DFT results

dielectric-dependent r²SCAN hybrid on r²SCAN geometries gives chromium on the gallium site at the undissociated screw dislocation in GaAs (gallium arsenide) (F-43m) (Burgers vector 1/2⟨110⟩, line along ⟨110⟩, core structure: glide set, reconstructed with a double period, one defect per 16.0 Å of line) (remark: the same calculation in r2SCAN missed its lab check in Si) a defect–dislocation interaction energy at defect charge q = -1, with attraction counted as positive of 1.12 eV. r2SCAN gives C dopant on the P sublattice at the Ga-core Lomer dislocation (pure edge) in GaP (gallium phosphide) (F-43m) (Burgers vector 1/2⟨110⟩, line along ⟨110⟩, glide plane (001), core structure: 5/7 ring, one defect per 15.4 Å of line) (remark: this method missed its lab check in Si; includes the potential of a charged line, which depends on the cell; the crystal between the cell's cores is strongly sheared) a defect–dislocation interaction energy at defect charge q = -1, with attraction counted as positive of 0.23 eV.